Calculated properties

crystal; symmetry; case; theory; computed minimum vertical band gap [eV]
(100)-oriented AsCaK surface; P4/nmm; 5.1 Å film; HSE03; 1.142